DFT results

Crystal & Space group & System & Functional & Remark & ¹⁷⁷Hf isotropic hyperfine parameter a_iso [MHz] & ¹⁷⁷Hf dipolar HFC A_dip (A∥ = A_iso + 2A_dip) [MHz] \\
\hline
monoclinic hafnium dioxide & P21/c, No. 14 & (Si_Hf + In_Hf) complex, charge 0, spin 1/2, about C1 symmetry, nucleus: Hf with 7 O at 2.02 to 2.33 Å, 3.54 Å from the atom with the most spin & HSE06 hybrid DFT & a lower, rearranged state exists; the isotropic part lacks core polarization & -9.49 & 0.70 \\